## Mg<sub>2</sub>Pt<sub>9</sub>Sb [#123]
DFT (r2SCAN) results
d<sub>NN</sub>(Mg–Pt): 2.76 Å
Pt–Pt nearest-neighbor distance: 2.77 Å
d<sub>NN</sub>(Pt–Sb): 2.79 Å

## Li4MnV3(PO4)4 [Pm]
r²SCAN+U results
electron DOS effective mass: 0.45 m_0
conduction band effective density of states N<sub>c</sub> at 300 K: 7.7e+18 per cm³
splitting between the lowest CB and the next like-spin CB: 0.37 eV
E<sub>CBM</sub>(opposite spin) − E<sub>CBM</sub>: 0.03 eV
hole effective mass: 14 m_0
valence-band density-of-states effective mass: 13 m_0